Calculated properties

Compound & Space group & Case & Functional & Remark & Result \\
\hline
CuPt-ordered GaP0.5As0.5 & - & -0.75% (11-20) biaxial strain & GFN1-xTB (tight binding) & without LO-TO splitting & highest phonon wavenumber at q = 0 (without LO–TO splitting) 311 cm^-1 \\
Mo3VS8 & Imm2, #44 & - & PBE+D3(BJ) & - & heat of formation -1.01 eV/atom \\
ordered Sc0.75Al0.25N & P-43m, #215 & uniaxial [110] strain of -1.5% & DFT-r2SCAN & without LO-TO splitting & highest phonon wavenumber at q = 0 (without LO–TO splitting) 647 cm^-1 \\
Cd3S2Se & P3m1, #156 & -3% (0001) biaxial strain & DFT-PBE & - & strain perpendicular to the (0001) plane 2.552 % \\